DFT results

Crystal  Symmetry  Case  Functional  Result
cubic Ba2AlNbO6  Fm-3m, #225  -  GW (G0W0@PBE)  theoretical bandgap energy 4.58 eV
orthorhombic ordered In0.25Ga0.75N  Amm2, #38  -0.5% (010) biaxial strain  GFN1-xTB (tight binding)  E(ε) − E(0) 0.357 meV per atom; average of the two in-plane principal stresses (tension taken as positive) -0.870 GPa
rhombohedral ordered Mg0.5Zn0.5O  R3m, #160  -  PBE  unit-cell edge length a 3.268 Å; lattice parameter c 31.91 Å; crystal density 4.108 g cm⁻³; avg. NN distance r_NN 1.995 Å
rhombohedral Li2NbBiO6  R-3, #148  +4.5% (0001) biaxial strain  PBEsol  theoretical bandgap energy 0.90 eV